Calculated properties

- Ca4Sb2Te (space group I-42d), (211) surface: r2SCAN+rVV10 surface energy 0.8 J/m^2
- (21-31) BaPtAu4 surface (space group P-6m2): r2SCAN meta-GGA surface energy 0.9 J/m^2
- (001) Cs3C14 surface (space group C2/m), another cut: r2SCAN+rVV10 surface energy 0.6 J/m^2
- PbTi3O7 (space group C2/c), (11-1) surface: r2SCAN meta-GGA surface energy 0.8 J/m^2
- (001) Hf4Ta5Si6N18 surface (space group C2/m): r2SCAN meta-GGA surface energy 0.1 J/m^2
- ScRhTe (space group P63mc), (10-13) surface: r2SCAN meta-GGA surface energy 0.8 J/m^2
- (021) Pt3Cu2Ga2 surface (space group Ibam): r2SCAN meta-GGA surface energy 1.4 J/m^2
- MoSi2 (space group Pnma), (101) surface: r2SCAN meta-GGA surface energy 2.4 J/m^2
- (102) In4SbAsP2 surface (space group I-4): r2SCAN+rVV10 surface energy 0.7 J/m^2
- (011) KHTe2O6F2 surface (space group P1): r2SCAN+rVV10 surface energy 0.3 J/m^2
- (11-23) SnGe6 surface (space group R-3): r2SCAN+rVV10 surface energy 1.2 J/m^2
- Ni3Ga2Ge (space group P6/mmm), (10-10) surface, no spin: r2SCAN meta-GGA surface energy 1.5 J/m^2
- (001) Ba2Sr3O(O2)4 surface (space group I4/mmm): r2SCAN meta-GGA (remark: perhaps lowered by a distortion) surface energy 0.4 J/m^2
- (001) Ta2OsAu surface (space group P4/nmm): r2SCAN meta-GGA surface energy 1.0 J/m^2
- NaAgMgZnGa2S6 (space group C2), (130) surface: r2SCAN meta-GGA surface energy 0.4 J/m^2
- (100) La4ON3 surface (space group Pm-3m): r2SCAN meta-GGA surface energy 0.7 J/m^2
- Cd6ZnSb2Te4 (space group C2), (110) surface: r2SCAN+rVV10 (remark: may be polar) surface energy 0.4 J/m^2
- (10-2) Y9Co8Ga2Al5 surface (space group Pm): r2SCAN meta-GGA surface energy 1.2 J/m^2
- (111) La6Cu5Sb8 surface (space group P222_1): r2SCAN meta-GGA surface energy 1.0 J/m^2
- (0001) Ga11AlO18 surface (space group P3): r2SCAN+rVV10 surface energy 1.4 J/m^2
- (131) Co2HfGe surface (space group Cmcm): r2SCAN meta-GGA surface energy 2.2 J/m^2
- SrPdIn2 (space group Cmcm), (170) surface: r2SCAN meta-GGA surface energy 0.7 J/m^2
- (10-10) SrSi4O9 surface (space group P321): r2SCAN meta-GGA surface energy 1.4 J/m^2
- KIrS2 (space group P-3m1), (10-11) surface: r2SCAN meta-GGA surface energy 0.7 J/m^2